First-principles data

HSE06 hybrid DFT gives trigonal Sc<sub>2</sub>CH<sub>2</sub> [P-3m1, #164] (+0.5% biaxial strain in the (0001) plane) (remark: without LO-TO splitting) a highest optical phonon frequency at Γ of 1178 cm-1.
DFT (PBEsol) gives tetragonal RbKCa<sub>2</sub>Sb<sub>2</sub> [P4mm, #99] (remark: without LO-TO splitting) a highest optical phonon frequency at Γ of 201 cm-1.
In experiments on CuInSe2 (phase not stated), the band gap is 1.04 eV (bulk). r2SCAN meta-GGA gives trigonal CuInSe<sub>2</sub> (copper indium diselenide) [P3m1, #156] a computed bandgap energy of 0.0 eV.
r2SCAN meta-GGA predicts that orthorhombic In<sub>2</sub>GaAl<sub>2</sub>N<sub>5</sub> [Imm2, #44] has an average electron effective mass of 0.18 m_e.